According to r²SCAN+rVV10, the reaction RuO4 → RuO4 (which only trades O with the surface, and is left with no bond to it) on a-WO<sub>3</sub> with 4.1 OH/nm² (W native oxide model) (in-plane cell area 1.46 nm²) (remark: one patch of a glass that a learned potential made; the saddle covers only part of the step; the saddle may be that of another motion) has a d<sub>TS</sub>(Ru–O) of the bond formed in the reaction of 1.96 Å, a d<sub>TS</sub>(O–W) of the bond formed in the reaction of 1.93 Å, a d<sub>TS</sub>(Ru–O) of the bond cleaved in the reaction of 1.95 Å, a lower bound on ν<sub>imag</sub> of the transition state of 48 cm^-1 and a zero-point energy correction to the transition-state energy relative to the separated reactants of 0.02 eV. At the ωB97M-V//PBE0-D3(BJ) level, the gas-phase reaction Ir(MeCp)(CO)2 + NH3 → Ir(NH2)(CO)2 + MeCpH (remark: not checked against measurements; the saddle lies below the separated products; the barrier from the reactants' complex may be much higher) shows a one-step activation enthalpy at 298 K relative to the separated reactants of 126.3 kJ mol⁻¹, a Gibbs free energy of activation at 298 K and 1 bar (one step, relative to separated reactants) of 173 kJ mol⁻¹, a Gibbs free energy of activation at 500 K and 1 bar (one step, relative to separated reactants) of 206 kJ mol⁻¹ and a Gibbs free energy of activation at 700 K and 1 bar (one step, relative to separated reactants) of 239 kJ mol⁻¹. At the harmonic transition-state theory on optB88-vdW//rev-vdW-DF2 level, the elementary step Ru(C<sub>2</sub>H<sub>4</sub>)Cl(CO)<sub>3</sub>* + * → RuCl(CO)<sub>3</sub>* + C<sub>2</sub>H<sub>4</sub>* on Ru(0001) (remark: the same calculation in rev-vdW-DF2 missed its lab check on barriers; only an estimate, as no saddle converged) shows a log₁₀(k_−1/s⁻¹), reverse step, per site with θ = 1 for each reacting adsorbate, T = 300 °C of 3.3. At the r²SCAN on HSE06 geometries level, indium-site chromium (CrIn) in c-In<sub>2</sub>O<sub>3</sub> (charge +1, spin 1, on the In site with 6 O at a mean 2.19 Å, about C2 symmetry, nucleus: In with 6 O at 2.12 to 2.32 Å, 3.37 Å from the atom with the most spin, mean of 2 alike) (remark: the isotropic part lacks core polarization) shows a ¹¹⁵In isotropic hyperfine constant of 39.8 MHz and an axial component of the ¹¹⁵In hyperfine tensor, (A∥ − a<sub>iso</sub>)/2 of 1.10 MHz. According to HSE06 on r²SCAN+rVV10 geometries, a 4-layer stack of InSe in AbbA CaaC AccA CbbC stacking (stacking sequence read from the bottom up, capital letters denote anions) (remark: not checked against measurements) has a calculated VBM–CBM gap of 1.52 eV. At the DFT (r2SCAN) level, oxygen vacancy near the a-Al<sub>2</sub>O<sub>3</sub>/a-InGa<sub>3</sub>Zn<sub>2</sub>O<sub>8</sub> interface (1.2 Å into the amorphous Al2O3 from interface 1, total charge +1, reaction: H in the O vacancy → the vacancy + H on a nearby anion) (remark: one path at one site in one model; only H's modes are counted; not checked against measurements) shows a ΔZPE of the forward barrier for H of -0.097 eV, a ΔE<sub>ZPE</sub>‡ (forward, D) of -0.068 eV, a zero-point contribution to the barrier of the back reaction with hydrogen of -0.174 eV, a zero-point shift of the backward barrier, ²H of -0.123 eV, a zero-point energy contribution to ΔE of reaction, with hydrogen of 0.078 eV and a difference in zero-point energy between products and reactants, with deuterium of 0.055 eV. According to hybrid DFT (HSE06), Li on Hf's site in monoclinic HfO2 (P21/c) (net spin 1 μB at charge 0 and 0 μB at charge -1) (remark: such barriers missed their lab check, and real ones can be far lower) has an E<sub>b</sub>,n (classical, CC diagram, q = 0 before capture) of 1.27 eV. According to r²SCAN-D4//ωB97X-D3(BJ), gaseous RuClBr3 (name: tribromochlororuthenium) has a relative electronic energy of the triplet (singlet = 0) of 0.19 eV and a singlet–quintet electronic energy gap (E<sub>quintet</sub> − E<sub>singlet</sub>) of 0.00 eV.